Simulation summary

Calculations on Eu11Cd6Sb12 (C2/m) with r2SCAN+rVV10 yield a size of the spin moment per europium atom with spin-orbit interaction included of 6.84 Bohr magnetons and a total spin magnetic moment with spin-orbit coupling of 76.61 μB per formula unit. With r2SCAN, we obtain for Yb2Ti2O5Se2 (C2/m) a size of the spin moment per ytterbium atom with spin-orbit interaction included of 0.60 Bohr magnetons. Calculations on MnPaI6 (C2/m, monoclinic) with r2SCAN+U+rVV10 yield a size of the spin moment per manganese atom with spin-orbit interaction included of 4.61 Bohr magnetons, a size of the spin moment per protactinium atom with spin-orbit interaction included of 0.98 Bohr magnetons and a total spin magnetic moment with spin-orbit coupling of 5.93 μB per formula unit. Calculations on KNaWF6 (P-31c) with r2SCAN+U yield a size of the spin moment per tungsten atom with spin-orbit interaction included of 0.92 Bohr magnetons and a total spin magnetic moment with spin-orbit coupling of 1.92 μB per formula unit. Calculations on V4FeIr5 (P4/mmm) with r2SCAN yield a size of the spin moment per vanadium atom with spin-orbit interaction included of 0.81 Bohr magnetons and a size of the spin moment per iron atom with spin-orbit interaction included of 3.24 Bohr magnetons. With r2SCAN, we obtain for MgWPt6 (P4/mmm) a size of the spin moment per tungsten atom with spin-orbit interaction included of 0.00 Bohr magnetons. Calculations on C15 CePt2 with r2SCAN yield a size of the spin moment per cerium atom with spin-orbit interaction included of 1.01 Bohr magnetons and a total spin magnetic moment with spin-orbit coupling of 1.05 μB per formula unit. Calculations on Sr2RhPuO6 (P21/c) with r2SCAN+U yield a size of the spin moment per plutonium atom with spin-orbit interaction included of 2.68 Bohr magnetons and a total spin magnetic moment with spin-orbit coupling of 2.86 μB per formula unit. With r2SCAN+U, we obtain for Li4PbCu3F12 (Im-3, cubic) a size of the spin moment per copper atom with spin-orbit interaction included of 0.79 Bohr magnetons and a total spin magnetic moment with spin-orbit coupling of 3.00 μB per formula unit. With r2SCAN+rVV10, we obtain for CH6O8P2Pu (P21/c, monoclinic) a size of the spin moment per plutonium atom with spin-orbit interaction included of 3.39 Bohr magnetons and a total spin magnetic moment with spin-orbit coupling of 3.84 μB per formula unit. Calculations on Ba2GdAmO6 (Fm-3m, cubic) with r2SCAN yield a size of the spin moment per gadolinium atom with spin-orbit interaction included of 6.78 Bohr magnetons and a size of the spin moment per americium atom with spin-orbit interaction included of 3.75 Bohr magnetons. Calculations on WMn2B (Cmcm, orthorhombic) with r2SCAN yield a size of the spin moment per manganese atom with spin-orbit interaction included of 1.85 Bohr magnetons. Calculations on CsRbPuO3 (C2/c) with r2SCAN yield a size of the spin moment per plutonium atom with spin-orbit interaction included of 3.17 Bohr magnetons and a total spin magnetic moment with spin-orbit coupling of 3.86 μB per formula unit. Calculations on Na2ScIrO6 (I4/m, tetragonal) with r2SCAN yield a size of the spin moment per iridium atom with spin-orbit interaction included of 0.45 Bohr magnetons. With r2SCAN, we obtain for LaIrO4 (P21/c, monoclinic) a size of the spin moment per iridium atom with spin-orbit interaction included of 0.67 Bohr magnetons. Calculations on Y2NiPt2 (Immm, orthorhombic) with r2SCAN yield a size of the spin moment per nickel atom with spin-orbit interaction included of 0.37 Bohr magnetons and a total spin magnetic moment with spin-orbit coupling of 0.37 μB per formula unit.